Simulation summary

crystal & symmetry & functional & remark & highest Γ-point phonon frequency [cm-1] \\
\hline
Ga2 Mn1 O4 & No. 12 & DFT (PBEsol) & not the ground state; without LO-TO splitting & 614 \\
Ga2 Pd1 Sr1 Zn1 & No. 119 & PET-OMat-S (machine-learned potential) & without LO-TO splitting & 185 \\
AgMnSe2 & P-3m1 & DFT (PBEsol) & without LO-TO splitting & 207 \\
In5 N1 P2 Sb2 & No. 160 & DFT (PBEsol) & without LO-TO splitting & 506 \\
C4 Ru1 Sr3 & No. 12 & DFT (PBEsol) & without LO-TO splitting & 1667 \\
Ga1 Rh1 Se3 & No. 11 & rVV10 & without LO-TO splitting & 263 \\
Ba1 F6 Os1 & No. 148 & DFT (PBEsol) & without LO-TO splitting & 617 \\
Ba1 Mg1 O2 & No. 62 & SevenNet-0 (machine-learned potential) & without LO-TO splitting & 635 \\
Sc3CoIn & P63/mmc & DFT (PBEsol) & without LO-TO splitting & 314 \\
Pt3 S5 Se1 & No. 8 & PET-OMat-S+D3(BJ) (machine-learned potential) & doubtful: it relaxed to a cell whose proportions differ from the given one's by over 8%; without LO-TO splitting & 348 \\
BaSrCuGe & R3m & PET-OMAD-S (machine-learned potential) & without LO-TO splitting & 187 \\
Ag1 Cu2 Ni1 & No. 160 & EAM (force field) & without LO-TO splitting & 254 \\
Cs2SrMnBr6 & P-3m1 & DFT (PBEsol) & without LO-TO splitting & 199 \\
Au2 Hf2 In1 & No. 136 & DFT (PBEsol) & without LO-TO splitting & 183 \\
Al3 Pd2 Sc3 Si1 & No. 189 & PET-MAD-S 1.6 (machine-learned potential) & without LO-TO splitting & 338 \\
Ag3BiTe4 & Pmn21 & PET-MAD-S 1.6 (machine-learned potential) & without LO-TO splitting & 140 \\
Mg4SnSb & P4/mmm & PET-OMat-S (machine-learned potential) & without LO-TO splitting & 217 \\
Mg4Pt2PdAu & R-3m & DFT (PBEsol) & without LO-TO splitting & 302 \\
C1 Hf1 N2 Nb2 & No. 107 & PET-OMat-S (machine-learned potential) & without LO-TO splitting & 631 \\
Co1 Ge1 Sn1 & No. 216 & MACE-MPA-0 (machine-learned potential) & without LO-TO splitting & 194 \\
SrZn2Al5 & Immm & MACE-MPA-0 (machine-learned potential) & without LO-TO splitting & 305 \\
Pd2 Sc2 Sn1 & No. 127 & DFT (PBEsol) & without LO-TO splitting & 246 \\
Al1 Ga2 Zr1 & No. 119 & DFT (PBEsol) & without LO-TO splitting & 277 \\
Ga1 Ru1 Sc1 Zr1 & No. 99 & PET-OMAD-S (machine-learned potential) & without LO-TO splitting & 270 \\
CoNiCu4 & P3m1 & EAM (force field) & without LO-TO splitting & 299 \\
Al1 Ga2 P2 Sb1 & No. 8 & MACE-MPA-0+D3(BJ) (machine-learned potential) & without LO-TO splitting & 423 \\
Au2Cu3 & R-3m & PET-MAD-S 1.6 (machine-learned potential) & without LO-TO splitting & 283 \\
Ca4YSe5 & I4/m & SevenNet-0 (machine-learned potential) & without LO-TO splitting & 169 \\
Br1 F3 K2 Pd1 & No. 38 & SevenNet-l3i5 (machine-learned potential) & without LO-TO splitting & 439 \\
Sr2P & Fd-3m & DFT (PBEsol) & without LO-TO splitting & 263 \\
Cu1 F3 Na1 & No. 62 & DFT (PBEsol) & doubtful: it relaxed to a cell whose proportions differ from the given one's by over 8%; without LO-TO splitting & 426 \\
Ga2 La1 Ni1 Rh1 & No. 129 & DFT (PBEsol) & without LO-TO splitting & 246 \\